DFT results

monoclinic ClGeI2Tl (Cc, monoclinic) / r2SCAN+rVV10 / formation enthalpy -0.65 eV/atom
NaBiS2 (Fd-3m) / r²SCAN / formation enthalpy -0.88 eV/atom
hexagonal Sc2Si3Zr3 (P63/mcm, hexagonal) / GGA-PBEsol / formation enthalpy -0.86 eV/atom
CsSmHf2O6 (Pmc21) / r²SCAN / formation enthalpy -3.43 eV/atom